Relaxed structures from a DFT study of the aqueous cleavage of the Ta-O bond of TaO(OH)2-OTaO(OH)2 (a cluster model of Ta2O5) by HF2⁻; 2 further explicit waters

They can include metastable forms and fragments. Learned potentials proposed many of the starting structures.

The reactants' complex (2 F, 9 H, 9 O and 2 Ta atoms, charge -1, singlet), relaxed in B3LYP-D4 in a continuum of water:
22
pbc="F F F"
O 1.726 -1.274 -2.734
Ta 1.379 -1.242 -0.785
O 0.024 -2.299 0.037
O 2.716 -2.647 -0.721
O 0.053 0.167 -1.244
Ta -1.112 1.635 -1.029
O -0.276 2.926 0.122
O -2.789 1.001 -0.276
O -1.391 2.422 -2.591
F -0.433 0.379 3.095
F 1.129 1.652 1.944
O 2.323 -0.078 0.39
O -1.952 -1.129 1.374
H -2.378 -0.455 0.802
H 3.223 -3.136 -1.383
H -3.653 1.087 -0.708
H 1.201 -0.646 -3.252
H 0.259 2.546 0.872
H 0.273 0.955 2.584
H 1.882 0.609 0.965
H -1.448 -0.601 2.03
H -0.756 -1.872 0.507

The products' complex (2 F, 9 H, 9 O and 2 Ta atoms, charge -1, singlet), relaxed in B3LYP-D4 in a continuum of water:
22
pbc="F F F"
O 1.962 0.027 0.976
Ta 0.822 1.226 1.651
O 1.866 2.891 1.517
O 1.042 1.342 3.628
O -0.767 0.036 1.953
Ta -0.523 -1.741 -1.762
O 1.235 -1.107 -1.342
O -1.066 -1.776 0.06
O -0.078 -3.601 -2.051
F -0.226 -1.125 -3.618
F -2.374 -2.12 -2.362
O -0.347 1.958 0.144
O -1.276 0.364 -1.661
H 1.501 3.759 1.745
H 0.604 0.662 4.16
H -0.998 -1.101 0.796
H 0.805 -3.963 -1.882
H 1.552 -0.712 -0.484
H -1.607 0.402 2.268
H 0.014 2.738 -0.302
H -0.915 0.989 -0.937
H -1.224 0.851 -2.498

An intermediate (2 F, 9 H, 9 O and 2 Ta atoms, charge -1, singlet), relaxed in B3LYP-D4 in a continuum of water:
22
pbc="F F F"
O -1.377 2.584 -1.575
Ta -0.634 1.836 -0.151
O -2.213 0.286 0.186
O -1.67 2.785 1.248
O 0.212 0.222 -0.965
Ta 0.738 -1.6 -0.928
O -1.093 -1.995 -0.139
O 2.427 -1.425 -1.931
O 1.641 -1.256 0.818
F 1.095 -3.53 -0.571
F -0.039 -2.138 -2.669
O 1.029 2.872 -0.021
O 0.267 0.791 1.814
H -2.735 0.354 1
H -1.64 2.48 2.166
H 2.545 -1.732 -2.841
H 2.047 -1.97 1.33
H -1.891 -0.676 0.097
H 0.867 0.027 1.586
H 1.194 3.575 -0.667
H -1.532 -2.855 -0.206
H 0.762 1.364 2.418

An intermediate (2 F, 9 H, 9 O and 2 Ta atoms, charge -1, singlet), relaxed in B3LYP-D4 in a continuum of water:
22
pbc="F F F"
O -2.614 -2.293 0.278
Ta -1.314 -1.479 -0.608
O 0.437 -0.362 -1.821
O -1.838 -2.046 -2.424
O -0.289 -0.534 1.061
Ta 0.766 1.275 1.507
O 1.972 0.966 -0.038
O -0.563 2.058 0.404
O 1.715 2.879 2.058
F -0.243 1.412 3.185
F 1.877 -0.048 2.482
O 0.127 -2.833 -0.371
O -2.097 0.39 -0.814
H 0.114 0.291 -2.461
H -1.296 -1.781 -3.182
H -3.024 0.477 -0.548
H 2.437 3.279 1.55
H 1.062 0.134 -1.227
H -1.232 1.504 -0.117
H 1.045 -2.603 -0.573
H 2.847 0.565 0.077
H 0.111 -1.249 1.582

An intermediate (2 F, 9 H, 9 O and 2 Ta atoms, charge -1, singlet), relaxed in B3LYP-D4 in a continuum of water:
22
pbc="F F F"
O -1.352 2.263 -1.539
Ta -0.546 1.72 -0.056
O -2.07 0.139 0.472
O -1.621 2.769 1.234
O 0.347 0.046 -0.708
Ta 0.62 -1.759 -1.155
O 1.78 -2.239 0.225
O -1.313 -2.035 -0.763
O 1.538 -1.308 -2.817
F 0.499 -3.613 -1.861
F 2.268 -0.744 2.049
O 1.066 2.835 -0.118
O 0.406 0.942 1.941
H -3.006 0.384 0.418
H -1.625 2.554 2.177
H -1.734 -2.894 -0.911
H 1.793 -2.007 -3.438
H -1.949 -0.743 0.01
H 0.522 1.561 2.676
H 1.188 3.445 -0.86
H 2.017 -1.593 1.038
H 1.172 0.277 1.986

An intermediate (2 F, 9 H, 9 O and 2 Ta atoms, charge -1, singlet), relaxed in B3LYP-D4 in a continuum of water:
22
pbc="F F F"
O 3.042 -0.694 -1.572
Ta 1.286 -0.606 -1.368
O -0.42 2.485 -0.177
O 0.738 1.156 -2.143
O 0.919 0.191 0.368
Ta -0.511 0.892 1.477
O -1.901 2.069 2.165
O -0.443 -0.425 2.844
O -1.862 -0.019 0.357
F 0.853 2.059 2.328
F 0.469 -2.658 2.065
O 0.582 -1.606 -2.906
O 0.784 -2.384 -0.286
H -1.624 -0.782 -0.189
H 0.691 1.294 -3.1
H -0.087 -1.346 2.61
H -0.035 2.105 -1.022
H -1.261 2.907 -0.414
H 0.732 -3.239 -0.739
H -0.358 -1.823 -2.993
H -2.244 2.937 1.913
H 0.651 -2.512 0.782

An intermediate (2 F, 9 H, 9 O and 2 Ta atoms, charge -1, singlet), relaxed in B3LYP-D4 in a continuum of water:
22
pbc="F F F"
O 1.133 1.715 2.029
Ta 1.481 1.553 0.184
O 2.376 -0.076 -0.354
O 0.806 2.973 -1.012
O -0.223 0.629 -0.212
Ta -1.284 -0.89 -0.686
O -1.115 -1.334 1.468
O -2.143 -2.649 -0.743
O 0.461 -1.814 -0.993
F -2.989 -0.065 -0.13
F -0.551 0.327 3.165
O 3.17 2.517 0.217
O -1.643 -0.433 -2.533
H -0.078 2.828 -1.381
H 3.8 2.843 -0.44
H -1.852 -3.521 -0.441
H 0.429 1.148 2.533
H -0.891 -0.623 2.197
H 1.78 -0.832 -0.615
H 0.52 -2.761 -1.181
H -1.442 0.434 -2.918
H -1.745 -1.967 1.844

The reactants' complex (2 F, 9 H, 9 O and 2 Ta atoms, charge -1, singlet), relaxed in B3LYP-D4 in a continuum of water:
22
pbc="F F F"
O 1.298 -1.478 -1.683
Ta 1.028 -1.316 0.332
O -0.414 -1.722 1.62
O 1.682 -3.146 0.452
O -0.056 0.164 -0.18
Ta -1.371 1.594 0.098
O -2.873 2.803 0.27
O -2.225 0.363 1.349
O -0.078 2.775 0.827
F 2.208 1.976 1.51
F 0.063 -0.163 -3.261
O 2.41 -0.403 1.181
O -1.597 1.601 -1.846
H -1.025 0.993 -2.359
H 1.39 -4.002 0.109
H -1.71 -0.456 1.542
H 1.723 -2.274 -2.036
H -3.828 2.885 0.151
H 0.855 2.468 1.103
H 2.347 0.655 1.339
H 0.604 -0.739 -2.593
H -0.43 -2.577 2.075
